WC run on Sc2GaAlO6 [R3] (remark: doubtful: it includes the strain energy of another functional's geometry) finished: energy of mixing from Sc3AlO6 and Ga3AlO6 in the R3 structure = 8.954 meV/atom